First-principles data

Crystal	Symmetry	Case	Theory	Remark	Result
gas-phase dissociative electron attachment e⁻ + SeMe(SiH3) → SeMe⁻ + SiH3	-	-	PBE0-D3(BJ)//ωB97X-D3(BJ)	not checked against measurements	thermochemical reaction threshold ΔE(0 K) 1.43 eV
amorphous Ga-Zn-O with Ga:Zn = 5:1	-	Zn atom (bonded to 5 O at 2.05 to 2.11 Å), melt-quench model no. 2, without defects	HSE06 on r²SCAN geometries	such values missed their lab check; a learned potential made the glass	⁶⁷Zn C_Q 11.9 MHz
dissociation of adsorbed CH2NH into CHNH* and H* on Al-terminated θ-CuAl2(001)	-	-	harmonic transition-state theory on RPBE//rev-vdW-DF2	-	log₁₀ of the forward rate constant kf (s⁻¹) at 200 °C 0.1; log₁₀ of the forward rate constant kf (s⁻¹) at 300 °C 2.5; log₁₀ of the forward rate constant kf (s⁻¹) at 400 °C 4.1; log10 of the reverse rate coefficient in s⁻¹ per surface site at 300 °C, for unit coverages of the reacting species 7.7; log10 of the reactive sticking coefficient at 300 °C -0.1
β-phase Si3N4 (0001) surface with areal densities of 6.0 NH2/nm² and 6.0 NH/nm²	-	band of the antisymmetric C-H stretch of CH3 bonded to N (the higher in wavenumber of 2 such; one mode per cell) at the reacting site after the step N-H* + Hf(NEtMe)4 → N-Hf(NEtMe)3* + HNEtMe, supercell cross-section 1.5 nm²	DFT-PBEsol	the product may have lower forms	average length of the bonds undergoing the stretching vibration 1.106 Å
antiphase boundary on (0 0 1) with displacement vector 1/2[1 -1 0] in L12 Al3Lu	-	-	r²SCAN + Landauer transport	this method missed its lab check on pure metals' clean boundaries	specific resistance 1.88 fΩ m²; mean probability of electron backscattering at the interface 52.0 %; Landauer conductance per unit area 0.2764 ×10¹⁵ S/m²
4H-silicon carbide	P63mc, No. 186	carbon–silicon divacancy (V_C–V_Si), 4H polytype, charge 0, spin 1, on the hexagonal site of Si and the quasi-cubic site of C, about Cs symmetry, nucleus: Si with 4 C at 1.83 to 1.91 Å, 1.83 Å from the atom with the most spin, mean of 2 alike, the 3rd highest in isotropic coupling's size of 3 such	DFT-HSE06	the ground state is unsure; the isotropic part lacks core polarization	isotropic hyperfine interaction with the ²⁹Si nucleus 9.30 MHz; b(²⁹Si) (A∥ = a + 2b) -0.55 MHz
gaseous PFBr	-	name: bromofluorophosphorus	PBE0-D3(BJ)//ωB97X-D3(BJ)	not checked against measurements	vertical ionization potential 8.90 eV; adiabatic ionization energy (AIE) 8.71 eV; VEA 1.00 eV; EA (adiabatic) 1.22 eV; anion vertical electron detachment energy (VEDE) 1.42 eV
amorphous SiO2 of ordinary density, built by bond switching	-	one CH4 molecule, at one cell's lowest site, centred 3.25 Å from the nearest atom of the undisturbed glass, closest contact H to O 2.41 Å, at rest	r²SCAN+rVV10	the glass is a bond-switching model	7th highest harmonic frequency of the guest (host atoms fixed) 1320 cm^-1; 8th highest harmonic frequency of the guest (host atoms fixed) 1310 cm^-1; 9th highest harmonic frequency of the guest (host atoms fixed) 1310 cm^-1; 10th highest harmonic frequency of the guest (host atoms fixed) 190 cm^-1; 11th highest harmonic frequency of the guest (host atoms fixed) 160 cm^-1; 12th highest harmonic frequency of the guest (host atoms fixed) 150 cm^-1
gaseous La(OMe)3	-	name: trimethoxolanthanum	binary-encounter-Bethe (BEB) theory on Hartree-Fock orbitals with an ωB97M-V threshold	not checked against measurements; Hartree-Fock's electronic state may differ from DFT's	total electron-impact ionization cross section at the peak 18.5 Å²; energy of the electron-impact ionisation cross-section maximum 82 eV
hydroxyl-terminated bixbyite In2O3(111) with 3.4 bridging OH groups per square nanometer	-	band of the antisymmetric deformation of CH3 bonded to Si (6 modes per cell) at the reacting site after the step O-H* + SiMe3(NMe2) → O-SiMe3* + HNMe2, supercell cross-section 1.8 nm²	DFT-PBEsol	not checked against measurements; the product may have lower forms	IR intensity per cell with the field normal to the surface 9.3 km/mol
bare Al(111) following sulfur adsorption, 10.9 × 10¹⁴ cm⁻² S added	-	0.83 nm^2 surface supercell	rev-vdW-DF2//r²SCAN+rVV10	a rebuilt layer, which a real surface needn't reach; r2SCAN+rVV10 missed its lab check on level shifts	Φ 4.68 eV; change in work function from the unmodified surface 0.44 eV
NO adsorbed on bare Rh(111)	-	coverage 1.01 per nm², intact	RPBE	-	minimum N-Rh distance between adsorbate N and surface Rh 2.04 Å
MgH⁻ formation through loss of neutral OH in DEA to gaseous MgH(OH)	-	-	ωB97M-V//ωB97X-D3(BJ)	not checked against measurements	thermochemical reaction threshold ΔE(0 K) 3.94 eV
isolated neutral Ne–Bi atom pair	-	lowest state found, impact parameter b = 0, vs. Ecm	scalar-relativistic ωB97M-V	not checked against measurements; lacks spin-orbit coupling, which matters here	classical turning point at 1 eV 2.339 Å; classical turning point at 3 eV 1.953 Å; classical turning point at 10 eV 1.573 Å; classical turning point at 30 eV 1.299 Å; classical turning point at 100 eV 1.025 Å
amorphous oxide with a metal composition of In:Ga:Zn = 3:2:1	-	O atom (neighbours In at 2.07 Å (which has 4 O), In at 2.11 Å (4 O), In at 2.29 Å (6 O); 3.65 Å from the defect) at an O vacancy (charge +1; the missing O was bonded to 1 In, 2 Ga and 1 Zn; nearest metals In at 2.0 Å, Ga at 2.0 Å, Zn at 2.5 Å, Ga at 2.5 Å and Ga at 3.5 Å)	LAK on r²SCAN geometries	not checked against measurements; a learned potential made the glass; this form is never the stable one in HSE06	isotropic component of the ¹⁷O hyperfine tensor -30.1 MHz; smallest-magnitude ¹⁷O A-tensor principal component -16.0 MHz; intermediate-magnitude ¹⁷O A-tensor principal component -16.3 MHz; principal ¹⁷O hyperfine coupling constant of largest magnitude -57.8 MHz
bare TiN(100) surface	-	(benzene)(1,3-cyclohexadiene)ruthenium adsorbed on a full inhibitor layer of butanethiol (bound by BuSH → C4H9S* + ½ H2; 5.6 per nm²), less one molecule per cell,, simulation cell cross-section 1.78 nm²	rev-vdW-DF2//r²SCAN+rVV10	not checked against measurements; the reference layer relaxed to a lower form	molecular adsorption energy (negative if bound) -0.55 eV
bare W(110) surface	-	H2O adsorbed on a full inhibitor layer of (dimethylamino)trimethylsilane (bound by SiMe3(NMe2) → SiC5H14N* + ½ H2; 2.0 per nm²), simulation cell cross-section 1.48 nm²	RPBE//r²SCAN+rVV10	r2SCAN+rVV10 missed its lab check on layers' densities and losses	molecular adsorption energy (negative if bound) 0.36 eV
W_Ti substitutional defect at the 180° DW on (100) in tetragonal BaTiO3	-	biaxially clamped to SrTiO3 along a and b, defect charge state +2, located at (0.5, 0.5, 0.5) of the paraelectric parent cell, periodic wall area 65 Å² per defect, wall moved without bending	r²SCAN+rVV10	not checked against measurements; uncorrected for its images' field, which can attract the wall	Ea for the wall step through the defect, easier direction 0.246 eV; harder-direction activation barrier for a domain-wall step across the defect 0.246 eV; overall barrier to wall passage through the defect, lower-barrier direction 0.298 eV; largest overall uphill energy for the domain wall to get past the defect, harder of the two directions 0.298 eV
amorphous Ga-Zn oxide (Ga:Zn = 2:1)	-	Ga atom (bonded to 4 O; 3.35 Å from the defect) at an O vacancy (charge 0; the missing O was bonded to 3 Ga; nearest metals Ga at 1.4 Å, Ga at 1.6 Å, Ga at 2.3 Å, Ga at 3.4 Å and Zn at 3.4 Å)	HSE06 on r²SCAN geometries	such values missed their lab check; a learned potential made the glass	C_Q(⁷¹Ga) 18.7 MHz
NiTaB2	Pnma, No. 62	relaxed using the r2SCAN functional, b the shortest axis and c the longest	DFT-HSE06	-	Fermi velocity averaged over the Fermi surface 5.30 ×10⁵ m/s
isolated neutral He–Ga atom pair	-	lowest state identified, spin-unrestricted SCF	scalar-relativistic r²SCAN	-	⟨S**2⟩ at r = 0.07 Å 3.75; ⟨S**2⟩ at r = 0.1 Å 3.75; ⟨S**2⟩ at r = 0.125 Å 3.75; ⟨S**2⟩ at r = 0.15 Å 3.75; ⟨S**2⟩ at r = 0.2 Å 3.75; ⟨S**2⟩ at r = 0.25 Å 3.75
reaction H3PO4 + Sb(OH)2(OSb(OH)2) → P(O)(OH)2(OSb(OH)2) + Sb(OH)3 in water	-	solutes in molecular (undissociated) form, 1 M in pure water, implicit solvation only	PBE0-D3(BJ)/SMD//B3LYP-D4	checked against only a few measurements	Gibbs free energy of reaction at 25 °C -26.2 kJ mol⁻¹
the aqueous cleavage of the Si-H bond of SiH2(GeH3)-H (a cluster model of SiGe) by HF	-	3 further explicit waters, etchant at 1 mol/L, associative path	ωB97M-V/SMD//B3LYP-D4	this method missed its lab check	contribution of the gas-phase electronic energy to Δ‡G at T = 25 °C 81.9 kJ mol⁻¹; contribution of implicit solvation to the free energy of activation at 25 °C -37.5 kJ mol⁻¹; zero-point component ΔE_ZPE of the Gibbs activation energy at 25 °C -4.4 kJ mol⁻¹; thermal enthalpy contribution to the Gibbs free energy of activation at 25 °C 2.4 kJ mol⁻¹; −TΔS‡ at 25 °C 40.9 kJ mol⁻¹
ion-pair production in the gas phase (e + MoO2I2 → MoOI2⁺ + O⁻ + e)	-	-	ωB97M-V//ωB97X-D3(BJ)	not checked against measurements	thermochemical reaction threshold ΔE(0 K) 13.05 eV